Calculations on C14 HfAl2 (P63/mmc) with DFT-LDA yield a density of states within about 0.4 eV of the Fermi level of 0.364 states/eV per atom. With MS2, we obtain for a neutral platinum-on-indium antisite defect (Pt_{In}) (7-fold site) in Pt3In7 (Im-3m, No. 229) (supercell of 40 atoms) a density of states within about 0.4 eV of the Fermi level of 0.333 states/eV per atom. Calculations on a neutral carbon monovacancy (V_{C}) (site 2 of 3) in Si3C2Ge (Pmm2, No. 25) (supercell of 24 atoms) with DFT (PBE) yield a density of states within about 0.4 eV of the Fermi level of 0.188 states/eV per atom. Calculations on Zr substituting for Hf in HfTiSi2 (Pmn21) (12.5% Zr) with DFT (PBE) yield a density of states within about 0.4 eV of the Fermi level of 0.350 states/eV per atom. With PBE+D3(BJ), we obtain for iodine on the selenium site (I_{Se}) (site 3 of 4) in Ta3NbSe8 (P-6m2, No. 187) (doped with 4.17% iodine) a density of states within about 0.4 eV of the Fermi level of 0.522 states/eV per atom. With r²SCAN+rVV10, we obtain for a neutral aluminum monovacancy (V_{Al}) in A15 Mo3Al (Pm-3n, No. 223) (supercell of 32 atoms) a density of states within about 0.4 eV of the Fermi level of 0.427 states/eV per atom. With optB88-vdW, we obtain for a neutral titanium-on-molybdenum antisite defect (Ti_{Mo}) (site 1 of 2) in TiMo2ReS8 (Pmm2, No. 25) (supercell of 24 atoms) a density of states within about 0.4 eV of the Fermi level of 0.308 states/eV per atom. With DFT (PBEsol), we obtain for a freestanding sheet of TaSnS4 (remark: doubtful) a density of states within about 0.4 eV of the Fermi level of 0.307 states/eV per atom. Calculations on a neutral W vacancy in WTiMoS6 (P3m1) (36-atom cell) with rev-vdW-DF2 yield a density of states within about 0.4 eV of the Fermi level of 0.404 states/eV per atom. With DFT (PBE), we obtain for iron on the platinum site (Fe_{Pt}) in PtCo2Ni (P3m1, No. 156) (doped with 25% iron) a density of states within about 0.4 eV of the Fermi level of 0.941 states/eV per atom, a spin polarisation near the Fermi level of -57.70 %, a net spin moment of the cell of 19.93 μB and a largest spin moment on one atom of 2.698 μB. With GFN1-xTB (tight binding), we obtain for a neutral sulfur monovacancy (V_{S}) (site 3 of 3) in Nb2S3Se (P3m1, No. 156) (supercell of 24 atoms) a density of states within about 0.4 eV of the Fermi level of 0.931 states/eV per atom. Calculations on HfZr3CN3 (P3m1, No. 156) with DFT (PBEsol) yield a density of states within about 0.4 eV of the Fermi level of 0.258 states/eV per atom. With vdW-DF-cx, we obtain for iron on the molybdenum site (Fe_{Mo}) (site 2 of 2) in TiMo2NbS8 (P3m1, No. 156) (1 out of 6) a density of states within about 0.4 eV of the Fermi level of 0.423 states/eV per atom, a spin polarisation near the Fermi level of 15.14 %, a net spin moment of the cell of 1.626 μB and a largest spin moment on one atom of 1.162 μB. With DFT (PBE), we obtain for In3GaBr3 (Pm-3m, No. 221) (remark: doubtful) a density of states within about 0.4 eV of the Fermi level of 0.304 states/eV per atom. Calculations on HfZrTiN3 (P3m1, No. 156) with DFT (PBE) yield a density of states within about 0.4 eV of the Fermi level of 0.335 states/eV per atom. With rev-vdW-DF2, we obtain for a neutral palladium monovacancy (V_{Pd}) (next to 4 Se and 2 Te) in Pd2TeSe3 (Pc, No. 7) (supercell of 24 atoms) a density of states within about 0.4 eV of the Fermi level of 0.580 states/eV per atom. Calculations on Ge2Ti2Te5 (P-3m1, No. 164) with rev-vdW-DF2 yield a density of states within about 0.4 eV of the Fermi level of 0.654 states/eV per atom. Calculations on WMo2VS8 (Cm) with r2SCAN meta-GGA (remark: doubtful) yield a density of states within about 0.4 eV of the Fermi level of 0.231 states/eV per atom. Calculations on MgCd5 (P-62m, No. 189) with r2SCAN meta-GGA yield a density of states within about 0.4 eV of the Fermi level of 0.262 states/eV per atom and an energy of mixing from Cd and Mg in the P63/mmc structure of -32.37 meV/atom. Calculations on carbon on the boron site (C_{B}) (site 2 of 3) in YB4 (P4/mbm, No. 127) (1 out of 32) with DFT-LDA yield a density of states within about 0.4 eV of the Fermi level of 0.114 states/eV per atom. With AM05, we obtain for ThZn4 (I4/mmm, No. 139) (at a (001) biaxial strain of -1.5%) a density of states within about 0.4 eV of the Fermi level of 0.600 states/eV per atom. With r2SCAN meta-GGA, we obtain for a neutral antimony-on-lithium antisite defect (Sb_{Li}) in LiSb (P4/mmm, No. 123) (supercell of 32 atoms) (remark: doubtful) a density of states within about 0.4 eV of the Fermi level of 0.300 states/eV per atom. Calculations on PtIn2 (Fm-3m) with r2SCAN meta-GGA yield a density of states within about 0.4 eV of the Fermi level of 0.403 states/eV per atom. Calculations on a neutral aluminum monovacancy (V_{Al}) in Zr2AlN MAX phase (supercell of 32 atoms) with DFT (PBEsol) yield a density of states within about 0.4 eV of the Fermi level of 0.469 states/eV per atom.